Calculated properties

Crystal & Space group & Case & Theory & Remark & Result \\
\hline
gas-phase ligand exchange between SiCl(CH$_3$)$_3$ and GeH$_4$ to form SiH(CH$_3$)$_3$ and GeH$_3$Cl & - & - & ωB97X-D3(BJ) & - & Si-H distance (new bond in the first product) 1.49 Å; Si-H Mayer bond order (new bond in the first product) 0.94; Hirshfeld charge on the Si in the first product 0.36 e; Ge-Cl distance (new bond in the second product) 2.15 Å; Ge-Cl Mayer bond order (new bond in the second product) 1.01; Hirshfeld charge on the Ge in the second product 0.33 e \\
cation-anion co-doped bulk Al$_{0.67}$Sc$_{0.33}$N in the graphite-like hexagonal phase (sheets held planar, Si replacing 8.33% of cations and C replacing 8.33% of anions) & - & fully relaxed Al$_{28}$Sc$_{16}$Si$_4$C$_4$N$_{44}$ supercell, one special quasi-random structure & r2SCAN+rVV10 & not checked against measurements & lattice constant a 3.413 Å; lattice constant c 4.329 Å \\
freestanding (100)-oriented Hf$_{0.5}$Zr$_{0.5}$O$_2$ thin film 6 cation layers thick, cut from the ferroelectric orthorhombic Pca2_1 phase & - & polar along c, Hf and Zr alternating plane by plane, 1×2 supercell, clean, 2 Lu replacing Hf and 1 missing O per 51 Å² cell, dopants placed in the surface cation layer of the face that had the lower vacuum level prior to doping & r2SCAN+rVV10 & not checked against measurements; the doped film is only metastable; the k-mesh can miss a band edge; 4f levels left out & ionisation energy (face with the higher vacuum level before doping) 7.58 eV; ionisation energy (face with the lower vacuum level before doping) 6.72 eV; electron affinity (face with the higher vacuum level before doping) 3.94 eV; electron affinity (face with the lower vacuum level before doping) 3.07 eV; theoretical band gap (counting any surface states) 3.65 eV \\
Mo(CH2CHCH2)Cp(CO)2 adsorbed on Mo(321) precovered with 6.6 CO per nm² & - & 1.67 nm² of surface per periodic cell & optB88-vdW//rev-vdW-DF2 & the same calculation in rev-vdW-DF2 missed its lab check on clean surfaces; an adsorbate's ring lies on the surface, and has nearly left its metal & adsorption energy (negative if bound) -3.54 eV \\
trigonal Al$_3$Pt$_2$ & P-3m1 & - & RPBE on rescaled r2SCAN geometries & not checked against measurements & bulk ballistic conductance per area at 300 K (along [2-1-10]) 0.474 ×10¹⁵ S/m² \\
gaseous Re(NMe2) & - & name: (dimethylamido)rhenium & G0W0@ωB97X-D3(BJ)//ωB97X-D3(BJ) & not checked against measurements & binding energy of occupied level 7 (counted from the highest, with levels of like energy grouped) 12.2 eV; binding energy of occupied level 8 (counted from the highest, with levels of like energy grouped) 12.5 eV; binding energy of occupied level 9 (counted from the highest, with levels of like energy grouped) 13.4 eV; binding energy of occupied level 10 (counted from the highest, with levels of like energy grouped) 14.1 eV; binding energy of occupied level 11 (counted from the highest, with levels of like energy grouped) 15.4 eV; binding energy of occupied level 12 (counted from the highest, with levels of like energy grouped) 15.7 eV \\
tetragonal N$_5$Ta$_4$ & I4/m & interstitial carbon diffusion, on the way C takes a site of N and pushes that atom out, at the highest saddle for diffusion in three dimensions, C next to 2 N & r²SCAN & - & vibrational energy ħω of C in the fixed host (lower of two modes across the path) 87 meV; vibrational energy ħω of C in the fixed host (higher of two modes across the path) 128 meV \\
reaction Rh(EtCp)(chd)* → Rh(cyclo[CH2CHCHCHCHCH])(EtCp)* + H* on Rh(111) precovered with 5.7 NH per nm² & - & 1.57 nm² cell, chd: 1,3-cyclohexadiene & rev-vdW-DF2 & - & C-H distance in the transition state (breaking bond) 1.76 Å; magnitude of the transition state's imaginary frequency (rigid slab) 661 cm-1; net Bader charge on the adsorbate in the transition state 0.19 e; zero-point correction to the forward barrier -0.19 eV \\
α-Ga2O3 (R-3c) with Ta on 1.56% of the Ga sites (6.5×10²⁰ cm⁻³) & - & periodic array of neutral dopants, at the undoped r2SCAN lattice, site symmetry 1, no spin-orbit coupling & LAK on r2SCAN geometries & not checked against measurements; another form is close in energy, and other methods may prefer it & Fermi level above the conduction band edge 0.852 eV \\
uncharged 180° domain wall in an NbOI2-type monolayer of NbOFCl (Cl and F on alternate bridges, with the metals paired across Cl) & - & started within a pair of chains, two walls per 2 cells & GGA-PBEsol & not checked against measurements; the wall may be at a saddle, and functionals differ widely & wall energy (negative if stripes are preferred) -1.35 meV/Å; peak polar displacement between the walls as a share of the uniform layer's 1.04 \\
hexagonal pentatitanium trisilicide & P6$_3$/mcm & chromium diffusing by the vacancy mechanism, occupying the Ti lattice site, associated with a missing Ti atom & PBEsol on r2SCAN geometries & not checked against measurements; activation energies built on it missed their lab check & migration barrier (along [001]) 3.08 eV; upper bound on the migration barrier (in all three dimensions) 4.05 eV; top of the highest hop in which the guest moves (above the lowest guest-vacancy pair) 3.66 eV \\
O diffusion along the Σ7 (0001) twist grain boundary in hcp Ru & - & - & GGA-PBEsol & the same calculation in r2SCAN missed its lab check & activation energy including any defect formation (along [3-1-20]) 1.39 eV; activation energy including any defect formation (along [-15-40]) 1.39 eV; activation energy in the easiest direction minus the bulk's 0.36 eV; activation energy in the easiest direction minus the bulk's, plus the segregation energy -0.96 eV \\
wurtzite AlN & P63mc & Ca on Al's site next to Si on Al's site, charge +1, spin 1/2, about C1 symmetry, nucleus: Al with 4 N at 1.86 to 1.90 Å, 1.9 Å from the atom with the most spin, the higher in isotropic coupling's size of 2 such & HSE & - & quadrupole coupling eQVzz/h of ²⁷Al 6.21 MHz; field-gradient asymmetry η 0.72; net spin on the atom (in its Voronoi cell) -0.005 electrons; net s spin on the atom (in its PAW sphere) -0.003 electrons; net p spin on the atom (in its PAW sphere) -0.006 electrons; net d spin on the atom (in its PAW sphere) 0.003 electrons \\
bilayer of GaSe-type Ga2SeTe (Se-Ga-Ga-Te from the bottom) on GaSe-type Ga2SeTe (Te-Ga-Ga-Se from the bottom) with its upper layer shifted 1/6 of the cell's long diagonal from AbbA AccA stacking & - & sites lettered from the bottom, anions in capitals, AbbA BaaB is at 1/3 & r2SCAN+rVV10 & not checked against measurements & energy relative to AbbA BaaB stacking 48.94 meV per unit cell; interlayer spacing between the facing atomic planes 3.666 Å \\
reaction SiHCl$_3$* → SiCl$_3$* + H* on Si-terminated Mo$_3$Si(110) precovered with 3.0 CO per nm² & - & 1.35 nm² of surface per periodic cell & harmonic transition-state theory on optB88-vdW//rev-vdW-DF2 & the same calculation in rev-vdW-DF2 missed its lab check on clean surfaces' barriers; any barrier to entering the layer is left out; may be too fast, as any rise to the separated fragments isn't counted & log10 of the reaction probability per collision from the gas (300 °C, if the layer doesn't block it) -0.1 \\
N diffusion along the Σ5(210)[001] STGB in fcc Ir & - & - & RPBE & the same calculation in r2SCAN missed its lab check & activation energy including any defect formation (along [001]) 0.53 eV; activation energy including any defect formation (along [1-20]) 1.12 eV; activation energy in the easiest direction minus the bulk's -1.47 eV; activation energy in the easiest direction minus the bulk's, plus the segregation energy -2.60 eV \\
SiO$_2$/Si(110) interface & - & O atom (bonded to 1 B at 1.36 Å and 1 Si at 1.62 Å with an angle of 130°; bonded to the added B; 5.2 Å into the amorphous SiO2 from the interface) at a Si dangling bond (backed by three O) with B in place of the Si (charge 0; 4.1 Å into the amorphous SiO2 from the interface) in a stack & PBEsol ΔSCF on HSE06 geometries & atoms' shifts narrowly missed their lab check; one small model of the interface & core-level O 1s binding-energy shift (relative to the same atom without the defect) 0.30 eV; initial-state part of the O 1s shift (relative to the same atom without the defect) 0.17 eV; final-state (screening) part of the O 1s shift (relative to the same atom without the defect) 0.13 eV \\
Hf(NMe2)4 adsorbed on β-Si3N4(0001) with 6.0 Cl and 6.0 NH per nm² & - & coverage 0.67 per nm², intact & r2SCAN+rVV10 & - & shortest nonbonded distance from adsorbate Hf to surface Cl 4.23 Å; largest change in Hf-N bond length on adsorption 0.020 Å \\
ZnInGaO4 & R3m & Na on In's site & DD-RSH-CAM & the host's gap may be too wide & transition level above valence band (0/-1) 2.07 eV; transition level below conduction band (0/-1) 2.42 eV \\
clean TiN(100) & - & C atom (in C6H5CoO; bonded to H, 2 C and Co; one of 5 alike) of the adsorbed product of the step CoCp(CO)2 → Co(C5H5)(CO)* + CO*, 0.86 nm⁻² coverage & RPBE ΔSCF on r2SCAN+rVV10 geometries & its lab check passed, but had no case like this; the product may have lower forms & core-level C 1s binding energy (from the Fermi level, calibrated to one measured line) 284.61 eV \\
gas-phase ligand exchange between IrCl(CO)$_3$ and SiH(CH$_3$)$_3$ to form IrH(CO)$_3$ and SiCl(CH$_3$)$_3$ & - & - & ωB97X-D3(BJ) & - & Ir-H distance (new bond in the first product) 1.65 Å; Ir-H Mayer bond order (new bond in the first product) 0.78; Hirshfeld charge on the Ir in the first product -0.10 e; Si-Cl distance (new bond in the second product) 2.08 Å; Si-Cl Mayer bond order (new bond in the second product) 1.09; Hirshfeld charge on the Si in the second product 0.39 e \\
amorphous In-Zn oxide (In:Zn = 5:1) & - & O atom (bonded to 4 In; to 3 In without the defect; 2.33 Å from the defect) at an O vacancy with one H 3.7 Å away (charge -1; as H on metal; the missing O was bonded to 3 In; the metals nearest to the vacant site are In at 1.9 Å, In at 2.0 Å, In at 2.4 Å, In at 2.7 Å and Zn at 4.0 Å) & LAK on r2SCAN geometries & such values missed their lab check; a learned potential made the glass; the structure isn't a minimum in HSE06; it may ionize in a larger cell; metals trap two of the electrons, and in HSE06 such forms are almost never as stable as charge +1; the sign means little, as η is near 1 & quadrupole coupling C_Q of ¹⁷O 2.37 MHz \\
monoclinic ZrO2 & P21/c & Cd on Zr's site, net spin 1 μB at charge -1 and 0 μB at charge -2 & r²SCAN & one charge is never the lowest (negative U) & mass-weighted displacement ΔQ between the charge states (-1/-2) 2.11 amu^½ Å; largest displacement of an atom between the charge states (-1/-2) 0.20 Å \\
CH$_3$Cl* → CH$_3$* + Cl* on the Al-terminated Ni$_2$Al$_3$(10-11) surface & - & - & optB88-vdW//rev-vdW-DF2 & the same calculation in rev-vdW-DF2 missed its lab check & activation barrier from the adsorbed reactant 0.19 eV; energy of the transition state relative to the gas-phase reactant -0.29 eV \\